surface reaction AlH2(ads) + NiCl2(ads) → AlH2Cl(ads) + NiCl(ads) on Al-terminated Ni2Al3(10-11)
functional: r2SCAN+rVV10//rev-vdW-DF2
remark: this method puts whole depositions too far uphill
reaction energy (each species adsorbed separately): 0.01 eV

elementary step SiF3CH3* → CH3* + SiF3* over Mo/Si-terminated MoSi2(110) (tetragonal phase)
functional: RPBE//rev-vdW-DF2
remark: not checked against measurements
reaction energy (each species adsorbed separately): 0.06 eV

elementary step SiH2Cl2* → SiHCl2* + H* on CoSi(100) (Co/Si termination) precovered with 1.9 ethylcyclopentadienyl (EtCp) per nm², surface cell area 1.56 nm²
functional: rev-vdW-DF2
remark: not checked against measurements; it may split as it lands
reaction energy (each species adsorbed separately): 0.19 eV

the reaction N2H4* → 2 NH2* on Ru(0001) precovered with 5.9 C2H5 per nm², 1.02 nm² cell
functional: r2SCAN+rVV10//rev-vdW-DF2
remark: not checked against measurements
reaction energy (each species adsorbed separately): -1.51 eV